DFT results

At the DFT-PBEsol level, the rutile phase of TiO<sub>2</sub> ((111)-oriented film, pseudomorphic on RhO<sub>2</sub>, C2/m symmetry, axes of the ideal rutile cell with a ≤ b) (remark: the same calculation in r2SCAN+rVV10 missed its lab check; its symmetry isn't settled; r2SCAN+rVV10 missed a lab check of how strain shifts anatase's soft mode; undoped rutile TiO2 comes out much too soft) shows a soft-mode frequency ω<sub>s</sub> in the a direction of 83 1/cm, a soft phonon frequency for polarization along b of 83 1/cm, a soft-mode wavenumber along c of 9 1/cm, a proportion of the ionic dielectric response along a arising from the soft phonon of 0.41, a Δε<sub>soft</sub>/ε<sub>ion</sub> along b of 0.41 and a soft-mode dielectric strength normalised to the sum over all polar phonons (E ∥ c) of 0.18. According to r²SCAN+rVV10, one CH4 molecule in hydrogenated amorphous silicon, with 10% H (modelled as H12Si108) (at one cell's bottleneck, centred 1 Å from the nearest atom of the undisturbed glass, closest contact H to Si 2.10 Å, at the transition state) (remark: a learned potential made the glass; bonds of the glass change; what the saddle joins is unconfirmed; the barrier is only a lower bound for its path; one of the path's saddles is unconfirmed, so the barrier may be too low; a lower path may be missing) has a highest harmonic frequency of the guest (host atoms fixed) of 3120 1/cm, a 2nd highest harmonic frequency from the guest-only partial Hessian of 3080 1/cm, an ω<sub>harm</sub> of the guest (3rd highest mode, fixed host) of 2880 1/cm, a harmonic vibrational frequency of the guest's 4th highest mode with the glass atoms frozen of 2040 1/cm, a harmonic vibrational frequency of the guest's 5th highest mode with the glass atoms frozen of 1340 1/cm and a harmonic vibrational frequency of the guest's 6th highest mode with the glass atoms frozen of 1300 1/cm.